DFT results

Crystal & System & Method & d_Hf-F (new bond, product) [Å] \\
\hline
hydroxylated m-HfO$_2$($\bar{1}$11) with 2.3 terminal OH and 2.3 μ-OH per nm² & etch step *Hf + *OH + HF(g) + H2O(g) → *Hf-F + H2O(g) + H2O(g) (HF turning OH into H2O, with H2O as the proton's relay), 1.31 nm² cell & r²SCAN+rVV10 & 1.93 \\